Simulation summary

| Crystal | Case | Theory | Remark | Result |
|---|---|---|---|---|
| amorphous Ti0.9Al0.1O1.95/Ge | - | dielectric-dependent PBE0 | a learned potential made the glass; this method failed its lab check | theoretical band gap of the dielectric 4.754 eV |
| CrB-type NiB(110) contact to orthorhombic perovskite YScO3(001) | - | r2SCAN+rVV10 with HSE06 band edges | this method failed a lab check: a barrier's change between two metals on one substrate | n-type Schottky barrier 4.28 eV; p-type Schottky barrier 2.02 eV |
| cubic FeNi3(100) on top of rhombohedral AlF3(01-12) | - | r2SCAN+rVV10 | - | shortest interatomic distance across the interface 2.03 angstrom; dipole-induced potential shift at the interface 0.17 eV |
| Bi_As or Bi_P at the In0.5Al0.5As/InP(001) interface | 1.43 x 10^14 cm^-2 | HSE06 | - | interfacial segregation energy relative to bulk InP -0.04 eV; interfacial segregation energy relative to bulk In0.5Al0.5As -0.09 eV; energy of partitioning from InP into In0.5Al0.5As 0.05 eV; change in the band offsets of In0.5Al0.5As relative to InP -0.01 eV |
| wurtzite-derived Mg2PN3(100) on top of orthorhombic perovskite YScO3(110) | - | r2SCAN+rVV10 | - | W_sep 2.01 J m⁻²; shortest interatomic distance across the interface 1.90 angstrom; dipole-induced potential shift at the interface -1.14 eV |
| I4/mmm WSi2(001) on Pm-3m PbTiO3(100) | - | r2SCAN+rVV10 | - | shortest interatomic distance across the interface 1.67 angstrom; dipole-induced potential shift at the interface 0.86 eV |
| orthorhombic Y4C5(010) on top of tetragonal BaMoO4(101) | - | r2SCAN+rVV10 | this method failed a lab check: work of separation | W_sep 0.93 J m⁻² |
| tetragonal AgGaS2(110) on top of cubic Si(110) | - | r2SCAN+rVV10 | - | W_sep 1.65 J m⁻²; shortest interatomic distance across the interface 2.17 angstrom; dipole-induced energy shift at the interface -0.19 eV |
| amorphous Ca0.8Ta0.2O1.3 on GaN | - | dielectric-dependent PBE0 | a learned potential made the glass | theoretical band gap of the dielectric 5.489 eV |
| c-BN(110) covered by VSi2 | - | r2SCAN with HSE06 band edges | this method failed its lab check | n-type Schottky barrier 3.09 eV; p-type Schottky barrier 2.69 eV |
| Ru(0001) contact to monolayer PtSe2 | - | r2SCAN+rVV10 with HSE06 band edges | this method failed a lab check: a barrier's change between two contacts, against spectra | n-type Schottky barrier 1.135 eV; p-type Schottky barrier 0.606 eV |
| K(110) on top of SiC(10−10) (4H type) | - | r2SCAN+rVV10 with HSE06 band edges | - | n-type Schottky barrier 1.57 eV |